wurtzite GaN [P63mc], Zn on Ga's site next to Zn on Ga's site, charge 0, spin 1, about Cs symmetry, nucleus: Ga with 4 N at 1.93 to 1.94 Å, 1.93 Å from the atom with the most spin | PBEsol on HSE06 geometries (remark: probably depends on the cell's size) | ⁶⁹Ga quadrupole coupling constant: 3.21 MHz | net unpaired spin inside the atomic Voronoi polyhedron: 0.003 electrons
β-Ga2O3 [C2/m], Mg on Ga's site next to N on O's site, charge +3, spin 1/2, on the O site with 3 Ga at a mean 1.91 Å and the Ga site with 6 O at a mean 2.00 Å, about C1 symmetry, nucleus: Ga with 6 O at 1.89 to 2.25 Å, 3.01 Å from the atom with the most spin | r2SCAN on HSE06 geometries | ⁶⁹Ga quadrupole coupling constant: 22.6 MHz | net unpaired spin inside the atomic Voronoi polyhedron: 0.001 electrons